Computed values

Calculations on a neutral vacancy on the Ca sublattice (VCa) (5-fold site) in Sn2ZnCa4 (space group R-3m, no. 166) (pure-element reservoirs, 28-atom supercell) with AM05 (remark: doubtful: it includes the strain energy of another functional's geometry) yield a defect formation energy of 1.92 eV.
Calculations on Al3P2As (space group P-4m2, no. 115) with HSE06 yield a theoretical largest spacing between adjacent energy levels near the Fermi level of 2.104 eV and a theoretical HOMO-LUMO gap of 2.104 eV.
With PBEsol, we obtain for a (0001) film of Fe2Al (about 10 Å thick ({111} on the underlying cubic axes), with Co for the outermost Fe) a magnetic moment of 1.22 μ_B/atom.
Calculations on an In atom occupying a Si lattice site (InSi) (next to 3 C) in Ge2SiC (space group Pm, no. 6) (site fraction 1/6) with r2SCAN yield a length of lattice vector a of 6.381 Å, a b-axis lattice constant of 3.530 Å, a c lattice constant of 8.791 Å, a mean distance between the dopant and its 3 nearest neighbours of 2.254 Å and an atomic volume change ΔΩ/Ω0 of 3.379 %.
With TASK, we obtain for Mg14NbGa (space group P-6m2) a DOS within ~0.4 eV of EF of 0.381 states/eV per atom.
Calculations on perovskite NbCaO3 (100) (8.5 Å thick) with SevenNet-0 (machine-learned potential) yield an E_surf of 0.93 J m-2.
With PET-MAD-S 1.6 (machine-learned potential), we obtain for layered MoLiO2 (10-10) (space group R-3m, no. 166) (8.0 Å thick) an E_surf of 1.61 J m-2.
Calculations on Mg4TeSeCl4 (space group C2/m, no. 12) with rev-vdW-DF2 (remark: doubtful) yield an orientationally averaged effective hole mass (harmonic average) of 0.393 m₀.